{"compound": "amorphous In-Ga-Zn oxide (In:Ga:Zn = 1:2:1)", "system": "O atom (bonded to 1 In and 2 Ga; 3.19 Å from the defect) at interstitial H (charge -1; as a hydroxyl; nearest metals Ga at 2.4 Å, In at 2.5 Å, Ga at 2.8 Å, Ga at 2.9 Å and In at 3.0 Å)", "method": "r²SCAN", "remark": "such values missed their lab check; a learned potential made the glass; it may ionize in a larger cell; metals trap two of the electrons, and in HSE06 such forms are almost never as stable as charge +1; includes a lasting rearrangement of the glass", "C_Q(¹⁷O) [MHz]": 6.10, "η (EFG)": 0.09}
{"compound": "amorphous InGaZnO4", "system": "O atom (of a hydroxyl; neighbours Zn at 2.04 Å (which has 4 O), Zn at 2.09 Å (5 O), In at 2.15 Å (6 O); H at 0.987 Å; 0.99 Å from the defect) at interstitial H (charge +1; as a hydroxyl; nearest metals Zn at 2.4 Å, Zn at 2.5 Å, Zn at 2.6 Å, In at 2.7 Å and Zn at 2.9 Å), 1 eV broadening, energy scale calibrated to ZnO's measured peak", "method": "r2SCAN with half a core hole", "remark": "not checked against measurements; a learned potential made the glass; includes a lasting rearrangement of the glass", "σ_peak (O K-edge absorption, 1st of 2 peaks) [Mb]": 1.17, "absolute height of the 2nd of 2 peaks in the oxygen K-edge absorption spectrum [Mb]": 1.28}
{"compound": "single NH3 molecule on pristine unsupported hexagonal BL SiO2", "method": "HSE06-D3(BJ) on r2SCAN+rVV10 geometries", "remark": "r2SCAN+rVV10 missed its lab check on the few such cases measured; partly strain, at r2SCAN+rVV10's lattice constant", "ΔE (free gas → permeation TS) [eV]": 0.90, "translocation barrier measured from the physisorption minimum [eV]": 1.04, "barrier E_b from the well in the pore to the highest-energy point of the transit [eV]": 0.92}
{"compound": "a regular N atom near the interface of nitrided SiO2 on the polar faces of 4H-SiC", "system": "1.1 Å into the amorphous SiO2 from interface 1, the Si face, (0001), of 4H-SiC against nitrided SiO2, total charge +1, reaction: H in a bond of the channel → H on the interface's N", "method": "HISS + transition-state theory with a kT/h prefactor", "remark": "one path at one site in one model; not checked against measurements", "log10 k_f (k_f in s⁻¹, ZPE-corrected) at 125 °C": 7.0, "log10 k_f (k_f in s⁻¹, ZPE-corrected) at 400 °C": 9.7}
{"compound": "clean c-TaN(100) with a distorted structure", "system": "C atom (in C4F2; bonded to F and C, and to N of the surface) of reacted hexafluorobutadiene (split into C4F2 (on N and Ta) and 4 × F (on Ta)), 0.65 nm⁻² coverage", "method": "r2SCAN ΔSCF on r2SCAN+rVV10 geometries", "remark": "not checked against measurements; the thin slab distorts; the surface is metastable, as it has a lower form; the slab is probably too thin, so it may be 0.4 eV off; other products may be lower", "C 1s XPS chemical shift vs. C bonded to 2 F and C in C4F6 vapor with the adsorbate-free substrate's work function added [eV]": -6.13, "initial-state contribution to the C 1s core-level shift relative to C bonded to 2 F and C in gas-phase C4F6 (work function of the adsorbate-free surface added) [eV]": -2.01, "final-state relaxation component of the C 1s chemical shift referenced to C bonded to 2 F and C in the free C4F6 molecule after adding the work function of the surface without the adsorbate [eV]": -4.12}
{"compound": "OSG (SiCOH) with one methyl group per Si atom (modeled as Si22C22O33H66)", "system": "reaction Si-CH3 + HF → Si-F + CH4 of one molecule with one Si-CH3 bond, for one representative 1.84 Å Si–C bond, attacked Si coordinated by 3 O and 1 C, leaving C by 3 H and 1 Si, at 110°, 111° and 112° to the breaking bond", "method": "PBE0-D3(BJ) on r2SCAN+rVV10 geometries", "remark": "the glass is a bond-switching model", "computed zone-centre energy gap of the cell prior to the molecule's arrival [eV]": 7.66, "computed E_g(Γ) of the cell in the reactant complex [eV]": 7.70, "computed HOMO–LUMO gap of the transition-state cell at Γ [eV]": 7.58, "computed Γ–Γ gap of the periodic cell in the product configuration [eV]": 7.66}
{"compound": "gas-phase dissociative ionization e⁻ + W(CO)4(NCMe) → W(CO)3(NCMe) + CO⁺ + 2 e⁻", "system": "NCMe: acetonitrile", "method": "r2SCAN-D4//ωB97X-D3(BJ)", "remark": "not checked against measurements", "thermodynamic threshold (T = 0 K) [eV]": 15.85}
{"compound": "O-site N dopant in amorphous InGaZnO (In/Ga/Zn = 5/1/3)", "system": "site average", "method": "DD-PBE0", "remark": "a learned potential made the glass; not checked against measurements, and a related check on crystals missed; the sites that gave a value needn't be typical", "reaction energy ΔE for V_O (charge 0) + ½N2 → filled site (charge -1) with E_F at the conduction band minimum (negative if favourable) [eV]": 0.43, "reaction energy ΔE for V_O (charge +2) + ½N2 → filled site (charge -1) with E_F at the conduction band minimum (negative if favourable) [eV]": 0.32}
{"compound": "Sn on In's site beside a vacancy of Se in free-standing monolayer InSe", "method": "HSE", "remark": "a lower bound, as the guest's own compounds aren't counted; not checked against measurements", "formation enthalpy of the neutral defect, ΔH_f(q = 0), In-rich, Sn chemical potential set by α-Sn [eV]": 1.91, "formation enthalpy of the neutral defect, ΔH_f(q = 0), Se-rich, Sn chemical potential set by α-Sn [eV]": 1.91}
{"compound": "boron-doped GaN, rocksalt phase, doping level 4.17% of cation sites", "system": "no applied stress, one SQS realization with cell contents Ga46B2N48", "method": "r2SCAN+rVV10", "effective coordination number of gallium": 5.7, "mean Ga bond length [Å]": 2.093, "effective coordination number of boron": 3.0, "mean B bond length [Å]": 1.487, "effective coordination number of nitrogen": 5.1, "mean N bond length [Å]": 2.014}
{"compound": "HfO2 in the polar orthorhombic Pca2_1 structure with Sc replacing 6.25% of the cations and O vacancies on 1.56% (compensating) and 3.12% (uncompensated) of the O sites", "system": "zero stress, single Hf30Sc2O61 SQS, homogeneous polarization switching via Pbcm, O ions crossing the cation planes", "method": "r2SCAN+rVV10", "remark": "not checked against measurements", "energy barrier to polarisation reversal, ΔE_b [meV per formula unit]": 163.8, "energy difference between the reversed and initial states at fixed dopant positions [meV per formula unit]": 16.3, "P_s along c (ΔP/2) [μC cm⁻²]": 67.3}
{"compound": "substitutional F at a site 1.4 Å below the Mo(100) surface", "system": "F does not stay on-site when relaxed", "method": "rev-vdW-DF2", "remark": "this method missed its lab check on pure metals; metastable, as a structure with a displaced host atom lies over 1 eV lower", "F_Mo defect formation energy with chemical potentials fixed by gas-phase HF minus ½ H2 for F and the elemental solid for Mo [eV]": 3.35, "E_seg (vs. equivalent site 4.6 Å deep, negative when this site is preferred) [eV]": -0.67}
{"compound": "two-atom system of uncharged Na and Cd in free space", "system": "lowest potential curve found, separated-atom asymptote set to zero", "method": "scalar-relativistic CCSD(T)", "remark": "not checked against measurements", "interaction energy at a separation of 3 Å [eV]": 0.008}
{"compound": "CH3O-covered Ir(111)", "system": "cell cross-section 1.03 nm^2", "method": "optB88-vdW//rev-vdW-DF2", "average formation energy ΔE_form per adsorbed species at 8.7 adsorbates/nm², with gaseous CH4, H2O and H2 as references [eV]": 1.19, "average formation energy ΔE_form per adsorbed species at 9.7 adsorbates/nm², with gaseous CH4, H2O and H2 as references [eV]": 1.33, "average formation energy ΔE_form per adsorbed species at 10.7 adsorbates/nm², with gaseous CH4, H2O and H2 as references [eV]": 1.48}
{"compound": "diamond (carbon)", "system": "lithium on a lattice site, lowest formation energy configuration for each q", "method": "HSE", "remark": "the spin is unsure", "trap level E_t − E_v (0/-) [eV]": 2.36, "pressure coefficient of the energy separation from the VBM up to the (0/-1) level [meV/GPa]": -1, "∂(E_CBM − ε(0/-1))/∂P [meV/GPa]": 7}
{"compound": "amorphous In-Zn oxide (In:Zn = 1:5)", "system": "In atom (bonded to 6 O at 2.12 to 2.27 Å), defect-free, quenched sample 2", "method": "HSE06 on r2SCAN geometries", "remark": "such values missed their lab check, which had only other elements; a learned potential made the glass", "¹¹⁵In NMR quadrupolar coupling parameter C_Q [MHz]": 94}